DFT results

At the HSE06 level, ScPtCoIn in F-43m shows a softest optical mode frequency at q = 0 (negative if unstable) of 121.1 cm⁻¹.

According to PBEsol, Ir4Bi4TeSe3 in R3 (remark: doubtful) has a static ε_r of 34.6.

According to r2SCAN, strontium aluminum oxide (Sr3Al2O6) in I4/mmm (under biaxial strain of +0.8% in the (001) plane) has a V/N of 13.1 Å^3/atom.

At the PET-OMat-S (machine-learned potential) level, SrYPt2Zn2 intermetallic in P-3m1 shows a V/N of 22.2 Å^3/atom.

At the PBEsol level, Sr3GeO5 in P-43m shows a V/N of 16.4 Å^3/atom.

At the DD-r2SCANH level, sodium lithium gallium fluoride (Na2LiGaF6) in Fm-3m shows a computed bandgap energy of 12.58 eV.

At the PET-MAD-S 1.6 (machine-learned potential) level, Cs2Ba2BiSb in P-4m2 shows a ΔE_f of -0.85 eV/atom.

According to PBEsol, hafnium tantalum molybdenum carbide (Hf2TaMoC4) in I4/mmm has a softest optical mode frequency at q = 0 (negative if unstable) of 139.9 cm⁻¹.

At the LDA level, CdI2-type HfSe2 (applied [1-100]–[0001] shear of +4.5%) shows a computed bandgap energy of 0.29 eV. Experimentally, unstrained HfSe2 (P-3m1) has a band gap of 1.1 eV.

At the r2SCAN level, yttrium silver selenide (YAgSe2) in P2/m shows a ΔE_f of -1.43 eV/atom.

According to GAM, NaIn3P2Te2 in P-4m2 has a V/N of 32.8 Å^3/atom.

According to PBEsol, indium aluminum phosphide (InAlP2) in I-42d (under biaxial strain of +3% in the (001) plane) (remark: without LO-TO splitting) has a highest Γ-point phonon frequency of 417 cm⁻¹.